Calculated properties

compound, symmetry, case, functional, remark, result, experimental value
GaInO3, R3c, "+1.6% biaxial strain in (0001), no Poisson relaxation", PET-MAD-S 1.6 (machine-learned potential), -, lowest optical phonon at the zone centre (negative if imaginary) 136.8 cm⁻¹, -
quartz (silicon(IV) oxide), P3221, +2.4% equibiaxial strain in (0001), PBEsol, -, lowest optical phonon at the zone centre (negative if imaginary) 105.5 cm⁻¹; mean electronic relative permittivity 2.421; long-wavelength refractive index (mean over directions) 1.556; birefringence (extraordinary less ordinary index) 0.002, "unstrained SiO2 (quartz, P3121): refractive index = 1.553 (at 589.3 nm, 293 K), size of the birefringence = 0.009 (amethyst quartz); unstrained SiO2 (α-quartz, P3121): electronic permittivity = 2.4"
AsIn2Sb, P3m1, -, PET-MAD-S 1.6 (machine-learned potential), -, lowest optical phonon at the zone centre (negative if imaginary) 33.06 cm⁻¹, -
wurtzite indium mononitride, -, +2% equibiaxial strain in (10-10), SevenNet-l3i5+D3(BJ) (machine-learned potential), -, lowest optical phonon at the zone centre (negative if imaginary) 83.06 cm⁻¹, -
BMnV, Fmmm, -, PET-OMat-S (machine-learned potential), -, lowest optical phonon at the zone centre (negative if imaginary) -187.1 cm⁻¹, -
BN, Fmm2, +1.5% biaxial strain in the (010) plane, GFN1-xTB (tight binding), -, lowest optical phonon at the zone centre (negative if imaginary) 649.2 cm⁻¹, -
Cd2SeTe, P-4m2, "-4.5% biaxial strain in (001), no Poisson relaxation", CHGNet 0.3.0 (machine-learned potential), -, lowest optical phonon at the zone centre (negative if imaginary) -31.83 cm⁻¹, -
RbAu3Se2, P-3m1, +3.6% biaxial strain in the (0001) plane, PBEsol, -, lowest optical phonon at the zone centre (negative if imaginary) 33.16 cm⁻¹; mean electronic relative permittivity 6.885; long-wavelength refractive index (mean over directions) 2.624, -
Co3RhRu4, Pmm2, -, SevenNet-l3i5 (machine-learned potential), -, lowest optical phonon at the zone centre (negative if imaginary) 66.88 cm⁻¹, -
t-hafnium dioxide, -, -, PET-OMAD-S (machine-learned potential), -, lowest optical phonon at the zone centre (negative if imaginary) 90.34 cm⁻¹, -
KCdSb, P4/nmm, +1.5% uniaxial strain along [110], PBEsol, doubtful, lowest optical phonon at the zone centre (negative if imaginary) 34.66 cm⁻¹, -
YScSi2O7, C2, +2.4% biaxial strain in the (001) plane, r2SCAN, -, lowest optical phonon at the zone centre (negative if imaginary) 115.0 cm⁻¹; mean electronic relative permittivity 3.223; long-wavelength refractive index (mean over directions) 1.795, -
NaP2Sb, Fd-3m, -, SevenNet-l3i5 (machine-learned potential), -, lowest optical phonon at the zone centre (negative if imaginary) -147.3 cm⁻¹, -
AsGaInP, P3m1, uniaxially strained by +2.25% along [0001], PBEsol, -, lowest optical phonon at the zone centre (negative if imaginary) 54.49 cm⁻¹, -
FeGe2O6Ta, P4/mmm, -, PET-OMat-S (machine-learned potential), -, lowest optical phonon at the zone centre (negative if imaginary) -265.6 cm⁻¹, -
TaMo2CuAl7, Cm, -, PET-OMAD-S (machine-learned potential), -, lowest optical phonon at the zone centre (negative if imaginary) 108.2 cm⁻¹, -